Calculated properties

According to vdW-DF3-opt2, Hg2HPO4 [C2] has a formation energy of -1.32 eV per atom.
According to r2SCAN meta-GGA, MgBeB2O5 [P21/c] has a calculated least direct gap of 4.68 eV.
At the r2SCAN meta-GGA level, Pb2Si5O12 [I-4] shows a volume of 16.0 Å³ per atom.
According to HSE06 hybrid DFT, SnI2 [Pnma] has a calculated band gap of 2.58 eV. In experiments on SnI2 (C2/m), the band gap is 2.4 eV.
At the r2SCAN meta-GGA level, cesium strontium bromide [Pnma] shows a density of 3.72 g/cm³, an energy above competing phases of -1 meV/atom and a cohesive energy of 3.59 eV/atom.
According to r²SCAN+rVV10, LuHBr [R-3m] has a volume of 18.5 Å³ per atom.
According to r²SCAN+rVV10, K2Li2Be3F10 [Fdd2] has a volume of 12.9 Å³ per atom.
According to r²SCAN+rVV10, K2PdH8F12 [P-1] has an energy above competing phases of 42 meV/atom.